DFT (r2SCAN) gives V2CrPt9 in P4/mmm a density of states at the Fermi level with spin-orbit coupling of 0.90 per eV per atom and a cohesive energy including spin-orbit coupling of 5.38 eV/atom.
DFT (r2SCAN) gives SrRhPtGa2 in P4/nmm a density of states at the Fermi level with spin-orbit coupling of 0.37 per eV per atom.
DFT (r2SCAN) predicts that Hf2Pt9Bi in P4/mmm has a density of states at the Fermi level with spin-orbit coupling of 0.26 per eV per atom.
DFT (r2SCAN) predicts that MnAu7 in I4/mmm has a density of states at the Fermi level with spin-orbit coupling of 0.29 per eV per atom.
DFT (r2SCAN) gives SrLaOsO6 in P-31c a density of states at the Fermi level with spin-orbit coupling of 0.49 per eV per atom.
DFT (r2SCAN) gives Hf6Zn23Si in Fm-3m a density of states at the Fermi level with spin-orbit coupling of 0.25 per eV per atom and a cohesive energy including spin-orbit coupling of 2.75 eV/atom.
DFT (r2SCAN) predicts that HfV3B4 in Pmm2 has a density of states at the Fermi level with spin-orbit coupling of 0.29 per eV per atom and a cohesive energy including spin-orbit coupling of 6.40 eV/atom.
DFT (r2SCAN) gives HoReB4 in Pbam a density of states at the Fermi level with spin-orbit coupling of 0.24 per eV per atom.
r²SCAN+rVV10 gives CuInZrTeSe2 in Cmcm a density of states at the Fermi level with spin-orbit coupling of 0.05 per eV per atom.
DFT (r2SCAN) predicts that Pd2SnBi in Pmmn has a density of states at the Fermi level with spin-orbit coupling of 0.50 per eV per atom.
DFT (r2SCAN) predicts that Tl3Cu2F7 in I4/mmm has a density of states at the Fermi level with spin-orbit coupling of 0.15 per eV per atom.
DFT (r2SCAN) predicts that CaLaPt2Si2 in P-3m1 has a density of states at the Fermi level with spin-orbit coupling of 0.69 per eV per atom and a cohesive energy including spin-orbit coupling of 5.35 eV/atom.
DFT (r2SCAN) predicts that Sr2AgPtO6 in P21/c has a density of states at the Fermi level with spin-orbit coupling of 0.36 per eV per atom.
DFT (r2SCAN) gives BaPtAuIn in R3m a density of states at the Fermi level with spin-orbit coupling of 0.49 per eV per atom.
DFT (r2SCAN) predicts that MoPd9Au2 in P4/mmm has a density of states at the Fermi level with spin-orbit coupling of 0.94 per eV per atom.
DFT (r2SCAN) gives CaBiRhO6 in P-31c a density of states at the Fermi level with spin-orbit coupling of 0.24 per eV per atom.